DFT results

* zincblende boron arsenide, silicon at the boron position, charge +1, no free-carrier scattering, 1e20 defects/cm³: r²SCAN + T-matrix and Boltzmann transport (remark: this method missed its lab check on dopants that give free carriers) average phonon-defect scattering rate at 1.5 THz 0.047 ns⁻¹, average phonon-defect scattering rate at 2 THz 0.17 ns⁻¹, average phonon-defect scattering rate at 3 THz 1.4 ns⁻¹, average phonon-defect scattering rate at 4 THz 18 ns⁻¹, average phonon-defect scattering rate at 6 THz 40 ns⁻¹, average phonon-defect scattering rate at 8 THz 13 ns⁻¹
* SiH2CH2CHCH2(ads) → CH2CHCH2(ads) + SiH2(ads) on mixed-terminated (Co/Si) CoSi2(110): r²SCAN+rVV10//rev-vdW-DF2 (remark: not checked against measurements) reaction energy with each species adsorbed separately 0.25 eV
* adsorbed rhenium cluster of 6 atoms on single-layer WSe2, lowest form found, unreacted with the surface: PBEsol (remark: the same calculation in r2SCAN+rVV10 missed its lab check; rests on an intact structure that is metastable against reacting with the surface) per-atom dissociation energy of the supported cluster into isolated adatoms 3.91 eV, E_detach (one atom to an isolated adatom) 5.71 eV, E_frag (4 + 2 atoms, fragments adsorbed) 6.92 eV, E_frag (3 + 3 atoms, fragments adsorbed) 7.48 eV
* α-cristobalite SiO2 (101) with silanol number αOH = 4.9 nm⁻² (single silanols), surface O atom (bonded to H and Si, and to Hf of the adsorbate; level with the adsorbate-free surface's top heavy atom) beside the adsorbed product of the step O-H* + Hf(NEt2)4 → O-Hf(NEt2)3* + HNEt2, coverage 0.61 per nm²: HSE06 ΔSCF on r²SCAN+rVV10 geometries (remark: its lab check passed, but had no case like this; the product may have lower forms) O 1s core-level binding energy (CLBE, from the surface's pre-adsorption vacuum level, aligned to one measured peak) 538.75 eV, ΔBE(O 1s) vs. the substrate peak 0.80 eV
* amorphous In-Zn mixed oxide with a molar In-to-Zn ratio of 2:1, In atom (bonded to 5 O; 3.90 Å from the defect) at an O vacancy holding one H (charge +1; as H on metal; the missing O was bonded to 4 In; nearest metals In at 2.1 Å, In at 2.2 Å, In at 2.6 Å, In at 3.0 Å and In at 3.5 Å): r2SCAN (remark: not checked against measurements; a learned potential made the glass; without the cell's charged background, about 0.2 eV higher per unit of positive charge; with the core hole its sign may differ) initial-state chemical shift of the In 1s binding energy from its mean in the defect-free film 0.17 eV, In 1s binding energy shift in the initial-state approximation, relative to the same atom without the defect -0.12 eV
* polar orthorhombic (Pca21) HfO2 with Ti on 9.38% of the cation sites, stress-free, one quasi-random Hf29Ti3O64 cell, uniform polarization reversal with oxygen crossing the cation planes, through Pbcm: r²SCAN+rVV10 mean anion displacement between the two polarization states, relative to the cations 0.705 angstrom, effective anion charge averaged over the switching path -2.04 e
* (10-10)-oriented β-phase Si3N4, starting from a bare surface, with 1.5 adsorbed Cl per square nanometer, reaction HCl(g) → Cl(surface) + 1/2 H2(g), 1.32 nm² cell: RPBE//r²SCAN+rVV10 (remark: not checked against measurements; a rebuilt layer, which a real surface needn't reach) avg. reaction energy, zero to current coverage -2.08 eV
* non-crystalline InGaZnO4 formed by cooling at 270 kelvin per picosecond, O atom (bonded to 3 In and 1 Ga; 3.13 Å from the defect) at an O vacancy holding two H (charge 0; as two H on metals; the missing O was bonded to 2 In, 1 Ga and 1 Zn; nearest metals Ga at 1.8 Å, In at 2.2 Å, In at 2.3 Å, Zn at 2.3 Å and In at 3.6 Å): r2SCAN (remark: not checked against measurements; a learned potential made the glass; with the core hole its sign may differ) initial-state chemical shift of the O 1s binding energy from its mean in the defect-free film -0.02 eV, O 1s binding energy shift in the initial-state approximation, relative to the same atom without the defect -0.04 eV
* amorphous Al2O3 with 7.2 OH per nm², reaction Mo(cht)(CO)3 → Mo(cht)(CO)2* + CO (Mo(cht)(CO)3 = tricarbonyl(cycloheptatriene)molybdenum) at a full inhibitor layer of acetylacetone (enol) (bound by Hacac + OH* → C5H7O2* + H2O; 3.6 per nm²), less one molecule per cell,, 1.11 nm² cell: optB88-vdW//r²SCAN+rVV10 (remark: not checked against measurements; one patch of a glass that a learned potential made; the slab has a lower form) final-state energy with products adsorbed, relative to reactants at infinite separation 1.77 eV, energy of the separated products relative to the separated reactants 1.56 eV
* gas-phase reaction Ta(iBu)F4 → TaHF4 + Me2C=CH2: ωB97M(2)//PBE0-D3(BJ) (remark: not checked against measurements) ΔrH(298 K) 127.0 kJ mol⁻¹
* H abstraction from CH3CH2OH* by Me-amd* yielding CH3CH2O* and HMe-amd* on the (111) surface of nickel, HMe-amd: N,N'-dimethylacetamidine, Me-amd: N,N'-dimethylacetamidinate: RPBE//rev-vdW-DF2 (remark: not checked against measurements) reaction energy with each species adsorbed separately 0.11 eV
* In-Ga-Zn oxide (amorphous, 1:3:6 metal atomic ratio), In atom (neighbours O at 2.17, 2.17, 2.19, 2.21, 2.21 and 2.25 Å; nearest metal Zn at 2.96 Å; 7.25 Å from the defect) at an O vacancy (charge +1; the missing O was bonded to 2 Ga and 1 Zn; nearest metals Ga at 1.8 Å, Zn at 2.2 Å, Ga at 2.3 Å, Zn at 3.1 Å and Ga at 3.1 Å): LAK on r²SCAN geometries (remark: a learned potential made the glass; it may ionize in a larger cell; this form is never the stable one in HSE06) spin-up minus spin-down s-electron count in the atomic PAW sphere 0.001 electrons, atomic p spin population (PAW sphere) 0.000 electrons, d-orbital spin population in the atom's PAW sphere 0.000 electrons
* splitting of W(CO)4* into co-products W(CO)3* and CO* on the (110) face of tungsten: harmonic transition-state theory on RPBE//rev-vdW-DF2 (remark: the barrier may be far too high, as the path may not begin at the reactant's lowest pose) log10(kf/s⁻¹) at 200 °C 5.5, log10(kf/s⁻¹) at 300 °C 6.8, log10(kf/s⁻¹) at 400 °C 7.6, log10 of the backward rate constant in site⁻¹ s⁻¹ at 300 °C and unit coverages 9.4
* clean Si(001)-(2×1) surface with a nearby Ge atom in the nearest equivalent top site without a bond to the reaction site, reaction PH3(g) → PH2* + H* (dissociative adsorption) at the two atoms of one dimer (bare Si and bare Si), 2.36 nm² cell: transition-state theory on RPBE//r²SCAN+rVV10 (remark: r2SCAN+rVV10 missed its lab check on barriers) log rate (base 10, s⁻¹ per free site) with the gas at 1 Torr as the initial state, at 600 °C 2.1, log rate (base 10, s⁻¹ per free site) with the gas at 1 Torr as the initial state, at 800 °C 2.2, log rate (base 10, s⁻¹ per free site) with the gas at 1 Torr as the initial state, at 1000 °C 2.3
* cubic Y2O3 (space group Ia-3), interstitial B: DD-RSH-CAM (remark: a lower state may be missing; this method missed its lab check) max. stable charge state q 3 e, q_min (lowest stable charge state) -1 e
* gas-phase reaction SnCl3(NEt2) → SnCl3(NHEt) + C2H4: PBE0-D3(BJ) (remark: not checked against measurements) ΔrH(298 K) 92.4 kJ mol⁻¹, ΔrS(298 K, 1 bar) 168 J/(mol K)